Simulation summary

A Ga atom (neighbours O at 1.80, 1.85, 1.88 and 1.93 Å; nearest metal Ga at 2.98 Å; 7.28 Å from the defect) at an O vacancy (charge +1; the missing O was bonded to 3 Ga; nearest metals Ga at 1.9 Å, Ga at 2.2 Å, Ga at 3.1 Å, Ga at 3.1 Å and Ga at 3.2 Å) in Ga₂O₃ in the amorphous phase was studied in HSE06 on r²SCAN geometries (remark: not checked against measurements; a learned potential made the glass; this method's Ga and In couplings were 30 to 70% too small in two measured radicals; the isotropic part lacks core polarization; this form is never the stable one in HSE06), where its isotropic ⁶⁹Ga hyperfine coupling equals 223 MHz, its principal ⁶⁹Ga hyperfine value (smallest in size) equals 213 MHz, its principal ⁶⁹Ga hyperfine value (middle in size) equals 214 MHz and its principal ⁶⁹Ga hyperfine value (largest in size) equals 241 MHz.
A Ga atom (neighbours O at 1.87, 1.87 and 1.93 Å; H at 1.54 Å; nearest metal In at 2.93 Å; 1.54 Å from the defect) at an O vacancy holding one H (charge 0; as H on metal; the missing O was bonded to 2 In and 1 Ga; nearest metals In at 2.0 Å, Ga at 2.2 Å, Ga at 2.9 Å, In at 3.3 Å and In at 3.6 Å) in non-crystalline In-Ga oxide of metal composition In:Ga = 3:1 was studied in DFT (r2SCAN) (remark: not checked against measurements; a learned potential made the glass; it may ionize in a larger cell; this method's Ga and In couplings were 30 to 70% too small in two measured radicals; the isotropic part lacks core polarization; this form is never the stable one in HSE06), where its isotropic ⁶⁹Ga hyperfine coupling equals 131 MHz, its principal ⁶⁹Ga hyperfine value (smallest in size) equals 124 MHz, its principal ⁶⁹Ga hyperfine value (middle in size) equals 124 MHz and its principal ⁶⁹Ga hyperfine value (largest in size) equals 144 MHz.
Within DFT (r2SCAN), a Ga atom (neighbours O at 1.87, 1.88, 1.88, 1.93 and 2.11 Å; nearest metal Ga at 3.12 Å; 5.09 Å from the defect) at an O vacancy with one H 3.4 Å away (charge 0; as H on metal; the missing O was bonded to 3 In and 1 Ga; the metals nearest to the vacant site are In at 1.6 Å, Ga at 2.2 Å, In at 2.3 Å, In at 3.3 Å and Ga at 3.6 Å) in non-crystalline In-Ga oxide of metal composition In:Ga = 1:1 (remark: not checked against measurements; a learned potential made the glass; this method's Ga and In couplings were 30 to 70% too small in two measured radicals; the isotropic part lacks core polarization; this form is never the stable one in HSE06) is found to have an isotropic ⁶⁹Ga hyperfine coupling of 26.6 MHz, a principal ⁶⁹Ga hyperfine value (smallest in size) of 24.6 MHz, a principal ⁶⁹Ga hyperfine value (middle in size) of 25.0 MHz and a principal ⁶⁹Ga hyperfine value (largest in size) of 30.2 MHz.
Within DFT (r2SCAN), a Ga atom (neighbours O at 1.82, 1.83 and 1.84 Å; nearest metal Ga at 2.80 Å; 1.68 Å from the defect) at an O vacancy with one H 2.5 Å away (charge 0; as H on metal; the missing O was bonded to 2 Ga and 1 Zn; the metals nearest to the vacant site are Ga at 1.7 Å, Ga at 1.8 Å, Zn at 2.4 Å, Ga at 2.9 Å and Ga at 3.1 Å) in amorphous Ga-Zn oxide (Ga:Zn = 5:1) (remark: not checked against measurements; a learned potential made the glass; this method's Ga and In couplings were 30 to 70% too small in two measured radicals; the isotropic part lacks core polarization; this form is never the stable one in HSE06) is found to have an isotropic ⁶⁹Ga hyperfine coupling of 520 MHz, a principal ⁶⁹Ga hyperfine value (smallest in size) of 466 MHz, a principal ⁶⁹Ga hyperfine value (middle in size) of 472 MHz and a principal ⁶⁹Ga hyperfine value (largest in size) of 623 MHz.
Within LAK on r²SCAN geometries, a Ga atom (neighbours O at 1.82, 1.89 and 1.89 Å; H at 1.58 Å; nearest metal In at 2.87 Å; 1.58 Å from the defect) at an O vacancy holding one H (charge 0; as H on metal; the missing O was bonded to 1 In and 2 Ga; nearest metals Ga at 1.8 Å, Ga at 1.9 Å, In at 2.5 Å, In at 3.3 Å and Ga at 3.4 Å) in non-crystalline In-Ga oxide of metal composition In:Ga = 1:2 (remark: not checked against measurements; a learned potential made the glass; the isotropic part lacks core polarization; this form is never the stable one in HSE06) is found to have an isotropic ⁶⁹Ga hyperfine coupling of 671 MHz, a principal ⁶⁹Ga hyperfine value (smallest in size) of 647 MHz, a principal ⁶⁹Ga hyperfine value (middle in size) of 648 MHz and a principal ⁶⁹Ga hyperfine value (largest in size) of 718 MHz.
Within DFT (r2SCAN), a Ga atom (neighbours O at 1.87, 1.89 and 1.90 Å; nearest metal Zn at 2.77 Å; 1.71 Å from the defect) with the most spin in its sphere at an O vacancy holding one H (charge 0; as H on metal; the missing O was bonded to 2 Ga and 1 Zn; nearest metals Ga at 1.7 Å, Ga at 2.0 Å, Zn at 2.1 Å, Zn at 2.5 Å and Zn at 3.4 Å) in amorphous Ga-Zn oxide (Ga:Zn = 1:2) (remark: not checked against measurements; a learned potential made the glass; this method's Ga and In couplings were 30 to 70% too small in two measured radicals; the isotropic part lacks core polarization; this form is never the stable one in HSE06) is found to have an isotropic ⁶⁹Ga hyperfine coupling of 2119 MHz, a principal ⁶⁹Ga hyperfine value (smallest in size) of 2057 MHz, a principal ⁶⁹Ga hyperfine value (middle in size) of 2058 MHz and a principal ⁶⁹Ga hyperfine value (largest in size) of 2244 MHz.
Within HSE06 on r²SCAN geometries, a Ga atom (neighbours O at 1.84, 1.90 and 1.91 Å; nearest metal In at 3.03 Å; 1.87 Å from the defect) with the most spin in its sphere at an O vacancy with one H 2.2 Å away (charge 0; as H on metal; the missing O was bonded to 2 In and 1 Ga; the metals nearest to the vacant site are In at 1.7 Å, Ga at 1.9 Å, In at 2.9 Å, Zn at 3.2 Å and In at 3.4 Å) in amorphous In-Ga-Zn oxide (In:Ga:Zn = 3:1:1) (remark: not checked against measurements; a learned potential made the glass; it may ionize in a larger cell; this method's Ga and In couplings were 30 to 70% too small in two measured radicals; the isotropic part lacks core polarization; this form is never the stable one in HSE06) is found to have an isotropic ⁶⁹Ga hyperfine coupling of 1151 MHz, a principal ⁶⁹Ga hyperfine value (smallest in size) of 1105 MHz, a principal ⁶⁹Ga hyperfine value (middle in size) of 1107 MHz and a principal ⁶⁹Ga hyperfine value (largest in size) of 1242 MHz.
Within LAK on r²SCAN geometries, a Ga atom (neighbours O at 1.81, 1.86, 1.86 and 1.88 Å; nearest metal Ga at 3.00 Å; 4.4 Å from the defect) at an O vacancy (charge +1; the missing O was bonded to 2 Ga and 1 Zn; nearest metals Ga at 1.7 Å, Ga at 2.5 Å, Zn at 2.6 Å, Ga at 2.9 Å and Ga at 3.5 Å) in amorphous In-Ga-Zn oxide (In:Ga:Zn = 1:4:1) (remark: not checked against measurements; a learned potential made the glass; it may ionize in a larger cell; the isotropic part lacks core polarization; this form is never the stable one in HSE06) is found to have an isotropic ⁶⁹Ga hyperfine coupling of 186 MHz, a principal ⁶⁹Ga hyperfine value (smallest in size) of 181 MHz, a principal ⁶⁹Ga hyperfine value (middle in size) of 181 MHz and a principal ⁶⁹Ga hyperfine value (largest in size) of 197 MHz.
Within LAK on r²SCAN geometries, a Ga atom (neighbours O at 1.80, 1.85, 1.98 and 2.07 Å; nearest metal Ga at 2.73 Å; 4.94 Å from the defect) at an O vacancy (charge +1; the missing O was bonded to 3 Ga; nearest metals Ga at 2.1 Å, Ga at 2.5 Å, Ga at 2.6 Å, Zn at 2.7 Å and Ga at 3.5 Å) in amorphous In-Ga-Zn oxide (In:Ga:Zn = 1:3:2) (remark: not checked against measurements; a learned potential made the glass; the isotropic part lacks core polarization; this form is never the stable one in HSE06) is found to have an isotropic ⁶⁹Ga hyperfine coupling of 446 MHz, a principal ⁶⁹Ga hyperfine value (smallest in size) of 403 MHz, a principal ⁶⁹Ga hyperfine value (middle in size) of 405 MHz and a principal ⁶⁹Ga hyperfine value (largest in size) of 530 MHz.
A Ga atom (neighbours O at 1.79, 1.85 and 1.96 Å; nearest metal Zn at 2.88 Å; 1.83 Å from the defect) with the most spin in its sphere at an O vacancy with one H 3.8 Å away (charge 0; as H on metal; the missing O was bonded to 2 In and 1 Zn; the metals nearest to the vacant site are Zn at 1.6 Å, Ga at 1.8 Å, Zn at 2.2 Å, Zn at 3.1 Å and In at 3.1 Å) in amorphous 2:1:2 indium-gallium-zinc oxide was studied in HSE06 on r²SCAN geometries (remark: not checked against measurements; a learned potential made the glass; this method's Ga and In couplings were 30 to 70% too small in two measured radicals; the isotropic part lacks core polarization; this form is never the stable one in HSE06), where its isotropic ⁶⁹Ga hyperfine coupling equals 1545 MHz, its principal ⁶⁹Ga hyperfine value (smallest in size) equals 1477 MHz, its principal ⁶⁹Ga hyperfine value (middle in size) equals 1484 MHz and its principal ⁶⁹Ga hyperfine value (largest in size) equals 1674 MHz.
Within DFT (r2SCAN), a Ga atom (neighbours O at 1.85, 1.91, 1.96 and 2.14 Å; nearest metal Ga at 2.79 Å; 1.73 Å from the defect) with the most spin in its sphere at an O vacancy (charge +1; the missing O was bonded to 2 Ga and 1 Zn; nearest metals Ga at 1.7 Å, Zn at 2.3 Å, Ga at 3.1 Å, Ga at 3.3 Å and Ga at 3.4 Å) in amorphous Ga-Zn oxide (Ga:Zn = 2:1) (remark: not checked against measurements; a learned potential made the glass; it may ionize in a larger cell; this method's Ga and In couplings were 30 to 70% too small in two measured radicals; the isotropic part lacks core polarization; this form is never the stable one in HSE06) is found to have an isotropic ⁶⁹Ga hyperfine coupling of 2853 MHz, a principal ⁶⁹Ga hyperfine value (smallest in size) of 2794 MHz, a principal ⁶⁹Ga hyperfine value (middle in size) of 2795 MHz and a principal ⁶⁹Ga hyperfine value (largest in size) of 2971 MHz.